| formula | symmetry | system | method | remark | result |
|---|---|---|---|---|---|
| zincblende GaAs | No. 216 | V_Ga-Be_Ga, μ_tot(q = -2) = 2 μB, μ_tot(q = -3) = 1 μB | DD-r2SCAN | the pair isn't bound at some charges | transition level above valence band (-2/-3) 0.70 eV; transition level below conduction band (-2/-3) 0.65 eV |
| ferroelectric orthorhombic HfO2 | - | N_O, 4-fold Hf-coordinated O site, mean distance 2.18 Å, total magnetic moment 0 μB for q = +7 and 1 μB for q = +6 | HISS | it has rearranged away from the named sites; a lower electronic state was found; one charge is never the lowest (negative U); an unsure charge correction; the carrier changes its orbital on the way; one vibration describes it poorly; a lower structure may be missing; such barriers missed their lab check, and real ones can be far lower | Marcus capture barrier (electron capture at charge +7) 0.15 eV; classical capture barrier from the configuration-coordinate curves (hole capture at charge +6) 0.39 eV; Marcus capture barrier (hole capture at charge +6) 0.21 eV |
| wurtzite GaN | P63mc | Mg on Ga's site next to a vacancy of Ga, net spin 2 μB at charge 0 and 3 μB at charge -1, in a metastable form at charge 0 | DFT-r2SCAN | may be a broken-symmetry spin state; the spin is unsure; such barriers missed their lab check, and real ones can be far lower | classical capture barrier from the configuration-coordinate curves (electron capture at charge 0) 2.36 eV; Marcus capture barrier (electron capture at charge 0) 2.17 eV; Marcus capture barrier (hole capture at charge -1) 0.01 eV |
| SiH2(NEt2)2 adsorbed on Ge(100)-(2×1), with one OH and one H on each dimer, and every OH on the same side of the row | - | coverage 0.39 per nm², reacted: split into SiC8H22N2O (with OH from the surface, unbound) and H (on Ge), 1 Si-H bond opened | ωB97M-V//r2SCAN+rVV10 | not checked against measurements; other products may be lower | reactive adsorption energy from the gas (negative if exothermic) -2.00 eV |
| MgO | No. 225 | Na_Mg-Ga_Mg, charge -1, spin 1/2, about C2v symmetry, nucleus: Mg with 6 O at 2.05 to 2.11 Å, 4.24 Å from the atom with the most spin, mean of 2 alike | PBEsol on HSE06 geometries | this charge is never the stable one; the isotropic part lacks core polarization | isotropic ²⁵Mg hyperfine coupling a -8.87 MHz; axial ²⁵Mg hyperfine coupling b (A∥ = a + 2b) -0.27 MHz |
| unsupported 6-cation-layer (111) slab cleaved from ferroelectric o-HfO2 (Pca21) | - | P along c, 1×2 supercell, 2 × (OH⁻ on the P+ face, H⁺ on the P− face), 1 Si_Hf per 90 Å² cell, dopants in the central layers | r2SCAN+rVV10 | not checked against measurements | solution energy (taking up α-cristobalite and giving off monoclinic HfO2) 2.179 eV per Si |
| amorphous InZnO_x (In/Zn = 5/1) | - | O atom (neighbours Zn at 1.97 Å (which has 4 O), In at 2.10 Å (5 O), Zn at 2.10 Å (4 O), In at 2.33 Å (6 O); 1.61 Å from the defect) at an O vacancy (charge +2; the missing O was bonded to 1 In and 2 Zn; nearest metals Zn at 2.0 Å, Zn at 2.1 Å, In at 2.3 Å, Zn at 3.2 Å and In at 3.6 Å), broadening = 1 eV, energy calibrated to expt. ZnO peak | r2SCAN with half a core hole | such values missed their lab check; a learned potential made the glass | onset of the O K-edge absorption (where the cross-section reaches 0.25 Mb) 531.20 eV; centroid of the O K-edge absorption (over 528 to 548 eV) 538.44 eV; peak energy of the O K-edge absorption (1st of 3 peaks) 533.3 eV; peak energy of the O K-edge absorption (2nd of 3 peaks) 536.3 eV; peak energy of the O K-edge absorption (3rd of 3 peaks) 541.2 eV |
| all-amorphous HfO2-on-In2O3 stack | - | added S atom (bonded to 3 O at 1.50 to 1.51 Å and 1 In at 2.68 Å; 2.2 Å into the amorphous HfO2 from the interface) at an O vacancy with added S (charge +6; 2.2 Å into the amorphous HfO2 from the interface) in a stack | r2SCAN ΔSCF on HSE06 geometries | atoms' shifts narrowly missed their lab check; one small model of the interface; includes a wider rearrangement of the stack | core-level S 2p3/2 binding energy (from the valence band maximum of amorphous In2O3, calibrated to one measured line) 166.84 eV |
| F_O in amorphous In-Ga oxide (In:Ga = 1:2) | - | in place of an O atom that had three Ga neighbors at 1.87, 1.88 and 2.04 Å, Fermi level at the bottom of the conduction band, with 1/2 F2 and 1/2 O2 as references | DFT-r2SCAN | a learned potential made the glass; not checked against measurements; one site in one model; includes a lasting rearrangement of the glass | formation energy (charge +1) -0.43 eV |
| beta-Ga2O3 | - | P_O, 4i site, CN = 3 (Ga), mean d = 1.87 Å | DD-RSH-CAM | this charge state isn't settled | distance from the P atom to its nearest neighbour, O (charge +7) 1.52 Å; displacement of the P atom from the lattice site (charge +7) 2.59 Å; displacement of the P atom from the lattice site (charge +5) 1.69 Å |
| β phase of the clean AlAs(001)-c(4×4) surface | - | neutral Ga atom on Al's site, 1.28 nm² simulation cell | RPBE//r2SCAN+rVV10 | r2SCAN+rVV10 missed its lab check | segregation energy from the ninth atomic layer to the third atomic layer (negative if favourable) -0.07 eV; segregation energy from the ninth atomic layer to the fifth atomic layer (negative if favourable) -0.01 eV; segregation energy from the ninth atomic layer to the seventh atomic layer (negative if favourable) 0.00 eV |
| CH3CCHCCH2* dissociating to CH2CCH* + CH3C* on Al/Cu-terminated θ-CuAl2 (101) | - | - | r2SCAN+rVV10//rev-vdW-DF2 | not checked against measurements | reaction energy (each species adsorbed separately) 0.76 eV |
| rhombohedral LaAlO3 | R-3c | N on O's site next to a vacancy of La, in its lowest form at each charge | DD-r2SCAN | rough, as the host's stress is far from linear; the supercell may bias an open shell's anisotropy; not checked against measurements | lowest principal value of the elastic dipole (positive if it expands the crystal) (charge -3, Fermi level at the valence band top) -0.8 eV; middle principal value of the elastic dipole (positive if it expands the crystal) (charge -3, Fermi level at the valence band top) 4.5 eV; highest principal value of the elastic dipole (positive if it expands the crystal) (charge -3, Fermi level at the valence band top) 8.3 eV |
| SiO2/GaN (polar faces) | - | added Si atom (bonded to 3 N at 1.68 to 1.70 Å; 1.3 Å into the GaN from the interface at the Ga face (0001) of GaN) at a Ga dangling bond (backed by three N) with Si in place of the Ga (charge +2; 1.3 Å into the GaN from the interface at the Ga face (0001) of GaN) in a stack | r2SCAN ΔSCF on HSE06 geometries | atoms' shifts narrowly missed their lab check; one small model of the interface; the frozen core made Si's shifts 12% too large in test molecules; includes this model's interface dipole | core-level Si 2p binding-energy shift (relative to the mean line inside the amorphous SiO2 without the defect) 0.62 eV |
| amorphous InGaO_x (In/Ga = 3/1) | - | O atom (bonded to 3 In and 1 Ga; 3.46 Å from the defect) at an O vacancy holding two H (charge +2; as one H on metal and a hydroxyl; the missing O was bonded to 3 In and 1 Ga; nearest metals Ga at 2.0 Å, In at 2.1 Å, In at 2.2 Å, In at 2.4 Å and In at 3.6 Å) | DFT-r2SCAN | such values missed their lab check; a learned potential made the glass | quadrupole coupling C_Q of ¹⁷O 2.66 MHz; field-gradient asymmetry η 0.44 |
| a-SiO2, 1.4 free OH per square nanometre | - | reaction Si* + 2 BF3(g) → [2 B in Si's place, with 2 F adsorbed]* + SiF4(g) at a top Si atom (originally bonded to 4 O), in-plane supercell area: 1.45 nm2 | RPBE//r2SCAN+rVV10 | not checked against measurements; a state may be metastable; one patch of a glass that a learned potential made; the site is in a strained three-membered ring; the surface is metastable, as it has a lower form | reaction energy of the conversion -1.76 eV |
| reaction Ni(tmeda)(C2H5)Cl* + H* → Ni(tmeda)Cl* + C2H6* on Al-terminated Ni2Al3(10-11) | - | tmeda: tetramethylethylenediamine | r2SCAN+rVV10//rev-vdW-DF2 | the same calculation in rev-vdW-DF2 missed its lab check; a bond is so stretched that an adsorbate may be little more than its pieces; a pose with a barely broken bond is lower | activation barrier from the separately adsorbed reactants 1.69 eV |
| an O vacancy near the interface of SiO2 on Ge(001) | - | 2.8 Å into the amorphous SiO2 from interface 2, at a site bonded to 2 Si, Fermi level at the VBM of Ge, against O2 molecules | DFT-HSE06 | one site in one model; not checked against measurements | formation energy (charge +1) 7.21 eV; formation energy (charge 0) 5.40 eV |
| the reaction PtF6(g) + 3 H2O(g) → Pt(s) + 3/2 O2(g) + 6 HF(g) | - | - | r2SCAN+rVV10//rev-vdW-DF2 | this method missed its lab check, putting depositions too far uphill | electronic reaction energy -1.33 eV; reaction free energy with each gas at 1 bar (200 °C) -3.76 eV; reaction free energy with each gas at 1 bar (300 °C) -4.23 eV; reaction free energy with each gas at 1 bar (400 °C) -4.70 eV |
| cubic Y2O3 | - | Hf_Y-Al_Y, charge -1, on the Y site with 6 O at 2.25 to 2.33 Å and the Y site with 6 O at 2.28 Å, atom: O with 1 Hf at 1.97 Å and 2 Y at 2.20 to 2.29 Å, 2.0 Å from the defect | PBEsol ΔSCF on r2SCAN geometries | such values missed their lab check | core-level O 1s binding-energy shift (relative to the perfect crystal) -0.67 eV |
| gas-phase ion-pair formation e⁻ + As(NMe2)3 → As(NMe2)2⁻ + NMe2⁺ (rearranged) + e⁻ | - | - | CCSD(T)//ωB97X-D3(BJ) | not checked against measurements | thermochemical threshold energy at 0 K 7.37 eV |
| homogeneous gas reaction ZrCl4 + GeH3 → ZrCl3 + GeH3Cl (abstraction route) | - | - | CCSD(T)//ωB97X-D3(BJ) | the same calculation in ωB97M-V missed its lab check on transition metals' reaction enthalpies | reaction enthalpy at 298 K 69.3 kJ/mol |
| o-phase Hf0.5Zr0.5O2(100) on an amorphous SiO2 layer | - | Si atom (bonded to 3 O at 1.60 to 1.75 Å and 1 Hf at 2.96 Å; 1.3 Å from the defect's centre; 0.2 Å into the amorphous SiO2 from the interface) at an O vacancy (charge 0; 0.4 Å into the orthorhombic Hf0.5Zr0.5O2 from the interface) in a stack | HSE06 ΔSCF | atoms' shifts narrowly missed their lab check; one small model of the interface; the alloy is an ordered stand-in; the frozen core made Si's shifts 12% too large in test molecules | core-level Si 2p binding-energy shift (relative to the mean line inside the amorphous SiO2 without the defect) -1.27 eV |
| RhCl(PF3)2 + HN(CH3)2 → Rh(N(CH3)2)(PF3)2 + HCl (protonolysis, gas phase) | - | - | ωB97X-D3(BJ) | - | Rh-Cl distance (reacting bond in the first reactant) 2.26 Å; Rh-Cl Mayer bond order (reacting bond in the first reactant) 0.86; Hirshfeld charge on the Rh in the first reactant 0.13 e; H-N distance (reacting bond in the second reactant) 1.01 Å; H-N Mayer bond order (reacting bond in the second reactant) 0.98 |